DFT results

LDA gives NbNiSi (Imma, orthorhombic) a density of states within about 0.4 eV of the Fermi level of 0.661 states/eV per atom. PBEsol predicts that neutral Rh on the Ni site in LaRhNiGa2 (P4/nmm, tetragonal) (30-atom supercell) has a density of states within about 0.4 eV of the Fermi level of 0.591 states/eV per atom.